We ran PBEsol ΔSCF on r2SCAN+rVV10 geometries on a C atom (in a molecule with no bond to the surface; bonded to 2 H and 2 C; one of 2 alike) of intact adsorbed BuNH2 on amorphous SiO2 with a surface OH density of 4.1 nm⁻² (coverage 0.69 × 10¹⁴ cm⁻²) (remark: not checked against measurements; one small patch, and a learned potential made the glass; the surface is metastable, as it has a lower form) and found that its core-level C 1s binding-energy shift (relative to C bonded to 2 H and 2 C in gaseous BuNH2, 1.52 and 1.52 Å from its heavy neighbours) is -0.77 eV.